DFT results

compound & symmetry & system & theory & remark & result \\
\hline
hexagonal W2MoSe2S4 & No. 187 & W-site Sm (Sm_W) & r²SCAN+rVV10 with HSE06 band edges & further charges may be stable & unpaired electron count excluding 4f shells at charge 0 1 \\
rhombohedral RbDyO2 & No. 166 & Dy-site Zr (Zr_Dy) & r²SCAN with HSE06 band edges & further charges may be stable & unpaired electron count excluding 4f shells at charge +1 0.00; unpaired electron count excluding 4f shells at charge 0 1 \\
hexagonal W3Te2Se4 & No. 187 & W-site Sm (Sm_W), Wyck. 2h, x/a = 1/3, y/b = 2/3, z/c = 0.33 & r²SCAN+rVV10 with HSE06 band edges & further charges may be stable & unpaired electron count excluding 4f shells at charge 0 1 \\
orthorhombic Ca2Al2Hf2O9 & No. 60 & Ca-site Er (Er_Ca) & r²SCAN with HSE06 band edges & - & unpaired electron count excluding 4f shells at charge +1 0.00; unpaired electron count excluding 4f shells at charge 0 1; unpaired electron count excluding 4f shells at charge -1 0.00 \\
orthorhombic ZnWO3F2 & No. 63 & Zn-site Tm (Tm_Zn) & r²SCAN with HSE06 band edges & further charges may be stable & unpaired electron count excluding 4f shells at charge +1 0.00; unpaired electron count excluding 4f shells at charge 0 1 \\
monoclinic NaErO2 & No. 15 & Er-site Zr (Zr_Er), Wyckoff 4e, x = 0, y = 0.31, z = 0.25 & r²SCAN with HSE06 band edges & further charges may be stable & unpaired electron count excluding 4f shells at charge +1 0.00; unpaired electron count excluding 4f shells at charge 0 1 \\
Ag2BeGeSe4 & I-4 & Ho on Ag's site, site 2c at 0 0.5 0.25 & r²SCAN with HSE06 band edges & further charges may be stable & unpaired electron count excluding 4f shells at charge +2 0.00; unpaired electron count excluding 4f shells at charge +1 1; unpaired electron count excluding 4f shells at charge 0 0.00 \\
rhombohedral Tm6UO12 & No. 148 & Tm-on-U antisite (Tm_U) & r²SCAN with HSE06 band edges & further charges may be stable & unpaired electron count excluding 4f shells at charge -1 0.00; unpaired electron count excluding 4f shells at charge -2 1; unpaired electron count excluding 4f shells at charge -3 0.00 \\
monoclinic Ba2SiSe4 & No. 11 & Ba-site Tm (Tm_Ba), Wyckoff 2e, x = 0.21, y = 0.25, z = 0.04 & r²SCAN+rVV10 with HSE06 band edges & - & unpaired electron count excluding 4f shells at charge +1 0.00; unpaired electron count excluding 4f shells at charge 0 1; unpaired electron count excluding 4f shells at charge -1 0.00; unpaired electron count excluding 4f shells at charge -3 0.00 \\
monoclinic Ba3As2P4O16 & No. 15 & Ba-site Tm (Tm_Ba), Wyckoff 4e, x = 0, y = 0.03, z = 0.25 & r²SCAN with HSE06 band edges & - & unpaired electron count excluding 4f shells at charge +1 0.00; unpaired electron count excluding 4f shells at charge -1 0.00; unpaired electron count excluding 4f shells at charge -2 1; unpaired electron count excluding 4f shells at charge -3 0.00 \\
trigonal Rb2TbYO4 & No. 164 & Tb-on-Rb antisite (Tb_Rb) & r²SCAN with HSE06 band edges & - & unpaired electron count excluding 4f shells at charge +2 0.00; unpaired electron count excluding 4f shells at charge +1 1; unpaired electron count excluding 4f shells at charge 0 2; unpaired electron count excluding 4f shells at charge -1 1 \\